Simulation summary

We ran r²SCAN on the Mg4Ni3(001) surface (C2/m) (16.0 Å film) and found that its surface energy σ is 1.2 J m⁻².